According to rev-vdW-DF2, the reaction Ru(chd)(CO)2* → Ru(CO)2* + chd* on Ru/Si-terminated CsCl-type RuSi(110) (chd: 1,3-cyclohexadiene) (remark: this method missed its lab check) has an E$_{TS}$ − E$_{IS}$, with the adsorbed reactant as initial state of 1.33 eV.